Calculated properties

unmodified iridium (111), ordered monolayer of the alcohol C10H5F17O (R-OH → RO* + ½ H2, R = 1H,1H,2H,2H-perfluorodecyl), 3.14 molecules per nm², 2 per cell
functional: rev-vdW-DF2
remark: not checked against measurements
work function of the uncoated surface: 5.79 eV

unmodified platinum (111), ordered monolayer of the sulfonic acid C8H18O3S (R-SO3H → RSO3* + ½ H2, R = octyl), 4.28 molecules per nm², 2 per cell
functional: BEEF-vdW on rev-vdW-DF2 geometries
remark: not checked against measurements
work function of the uncoated surface: 5.92 eV